Cu(110) slab, initially bare, with F surface coverage of 2.8 atoms per square nanometre, reaction HF(g) → F(surface) + 1/2 H2(g), 0.72 nm² supercell; RPBE//r2SCAN+rVV10 (remark: r2SCAN+rVV10 missed its lab check); mean reaction energy (from zero up to this coverage) -0.17 eV
bare Mo(110), C atom (bonded to 3 H and Al) of intact adsorbed AlMe2(OiPr), coverage 0.89 per nm²; RPBE ΔSCF on r2SCAN+rVV10 geometries (remark: its lab check passed, but had no case like this; at best metastable, as a reacted form is lower); core-level C 1s binding energy (from the Fermi level, calibrated to one measured line) 283.54 eV
SiMe3(OMe) adsorbed on α-quartz SiO2(0001) with 9.7 geminal silanols per nm², molecular adsorbate, areal density 0.70 nm⁻²; CCSD(T)-corrected RPA+rSE//r2SCAN+rVV10 (remark: not checked against measurements); adsorption energy (negative if bound) -0.56 eV
gas-phase dissociative ionization e⁻ + IrMeF → IrF⁺ + CH3 + 2 e⁻; r2SCAN-D4//ωB97X-D3(BJ) (remark: not checked against measurements; a ground state's spin is unsure); thermochemical threshold energy at 0 K 12.27 eV
pristine tungsten (100) surface, one impact of a neutral 8 eV He atom, incident along the normal, on a line that passes 0.70 Å from W at the top and 1.57 Å from W 1.5 Å below the top, slab at 0 K, at the moment of the greatest force on the projectile; RPBE on r2SCAN geometries (remark: not checked against measurements; one trajectory, not a mean); potential energy (relative to the slab at rest and the projectile far away) 6.33 eV
β-N4Si3 in P6_3/m, Cr dopant on a Si site (Cr_Si), charge -2, spin 2, about Cs symmetry, nucleus: Si with 4 N at 1.66 to 1.75 Å, 3.11 Å from the atom with the most spin, mean of 2 alike; DD-PBE0 on HSE06 geometries; net spin on the atom (in its Voronoi cell) 0.015 electrons
Mo native oxide, modeled as a-MoO3 with 4.1 OH/nm², reaction [C2H5O]* + MoCl5 → Cl* + [C2H5O]MoCl4 at a full inhibitor layer of ethanol (bound by EtOH + OH* → C2H5O* + H2O; 3.4 per nm²), supercell area 1.46 nm², p_gas = 10 Pa; transition-state theory on HSE06-D3(BJ)//r2SCAN+rVV10 (remark: not checked against measurements; from a constrained structure, not a true saddle; in the adsorbed product the ligand only bridges to the surface; one patch of a glass that a learned potential made; the products lie above the transition state; with estimated vibrations); log10 of the net rate per site in s⁻¹, ignoring competing reactions (250 °C) 4.1; log10 of the net rate per site in s⁻¹, ignoring competing reactions (400 °C) 4.0; log10 of the net rate per site in s⁻¹, ignoring competing reactions (550 °C) 3.5
reaction Ru(tmm)(CO)3* → Ru(tmm)(CO)2* + CO* on Ru(10-11), tmm: trimethylenemethane; harmonic transition-state theory on r2SCAN+rVV10//rev-vdW-DF2 (remark: the same calculation in rev-vdW-DF2 missed its lab check on barriers; the saddle is mainly another motion than the bond's breaking); log10 of the forward rate constant in s⁻¹ (200 °C) 10.6; log10 of the forward rate constant in s⁻¹ (300 °C) 11.0; log10 of the forward rate constant in s⁻¹ (400 °C) 11.3; log10 of the backward rate constant in s⁻¹ (300 °C, per site at unit coverages) 2.6; log10 of the reaction probability per collision from the gas (300 °C) 0.0
the gas-phase reaction Zn(OH)2 → Zn(OH) + OH; a collision-limit estimate on ωB97M-V//PBE0-D3(BJ) (remark: not checked against measurements); log10 of an upper bound on the high-pressure rate constant in s⁻¹ (200 °C) -27.7; log10 of an upper bound on the high-pressure rate constant in s⁻¹ (300 °C) -19.8; log10 of an upper bound on the high-pressure rate constant in s⁻¹ (400 °C) -14.3
amorphous-phase InGaZnO4, O atom (bonded to 2 Ga and 1 Zn; 2.91 Å from the defect) at an O vacancy holding two H (charge +2; as one H on metal and a hydroxyl; the missing O was bonded to 3 In and 1 Ga; nearest metals In at 2.1 Å, In at 2.2 Å, Ga at 2.3 Å, In at 2.4 Å and Ga at 3.4 Å); r2SCAN (remark: not checked against measurements; a learned potential made the glass; without the cell's charged background, about 0.2 eV higher per unit of positive charge; with the core hole its sign may differ); initial-state O 1s binding-energy shift (relative to its element's mean in the defect-free film) 0.10 eV; initial-state O 1s binding-energy shift (relative to the same atom without the defect) -0.41 eV
wet-etch step in which aqueous OH⁻ breaks the Ge-Si bond of the SiGe cluster model GeH(GeH3)2-SiH3, explicit solvation by 3 extra waters, 1 molar etchant, direct channel, not via an adduct; ωB97M-V/SMD//B3LYP-D4 (remark: this method missed its lab check; no saddle was found, so a constrained structure stands in for it); Gibbs energy of the first transition state relative to the separated reactants (Ge-O forms and Ge-Si breaks, 25 °C) 116.5 kJ/mol
monoclinic HfO2 in P21/c, Si on Hf's site next to a vacancy of Hf, charge -3, spin 1/2, about C1 symmetry, nucleus: O with 2 Hf at 2.11 to 2.21 Å, with the most spin; HSE06; isotropic ¹⁷O hyperfine coupling a -42.5 MHz; axial ¹⁷O hyperfine coupling b (A∥ = a + 2b) -130 MHz; quadrupole coupling eQVzz/h of ¹⁷O -15.3 MHz; field-gradient asymmetry η 0.13; net spin on the atom (in its Voronoi cell) 0.891 electrons; net s spin on the atom (in its PAW sphere) 0.012 electrons
gas-phase ion-pair formation e⁻ + SnMe3(dmp) → SnMe2(dmp)⁺ + CH3⁻ + e⁻, dmp: 3-dimethylaminopropyl; B2GP-PLYP-D3(BJ)//ωB97X-D3(BJ) (remark: not checked against measurements); thermochemical threshold energy at 0 K 7.25 eV
Pca2_1 ZrO2:(Al,Ge) with 6.25% Al and 3.12% Ge on the cation sublattice and 1.56% charge-compensating V_O on the O sublattice, fully relaxed, single Zr29Al2GeO63 SQS; r2SCAN+rVV10 (remark: the polar phase is strongly distorted); volume per cation site 33.48 Å³; mean polar displacement of the anions from their fluorite sites 0.193 Å
the gas-phase dissociative ionization e⁻ + HfCl(OH)3 → HfCl(OH)2 + OH⁺ + 2 e⁻; PBE0-D3(BJ)//ωB97X-D3(BJ) (remark: not checked against measurements); thermochemical threshold energy at 0 K 18.48 eV
AlClI3(ads) → AlClI2(ads) + I(ads) on NiAl(110) with mixed Al/Ni termination; rev-vdW-DF2 (remark: this method puts whole depositions too far uphill; an adsorbate has partly split; a pose with a barely broken bond is lower); reaction energy (each species adsorbed separately) -0.06 eV